Computed values

Q: What does HSEsol give for LaPdGeP (P4/nmm)?
A: The density of states within about 0.4 eV of the Fermi level is 0.382 states/eV per atom.